Calculated properties

With transition-state theory on optB88-vdW//r2SCAN+rVV10, we obtain for the reaction Mo(CO)6 → Mo(CO)5* + CO on a-SiO₂ in the dried state (surface concentration of free OH: 1.4/nm²) with Si sites that are strained and exposed (1.45 nm² cell, gas at 10 Pa) (remark: not checked against measurements; one patch of a glass that a learned potential made; the slab has a lower form) an Arrhenius activation energy for desorption of the gaseous product at 250 °C of 0.28 eV and a 250 °C desorption rate constant of the gaseous product, as log10(k/s⁻¹) of 12.4.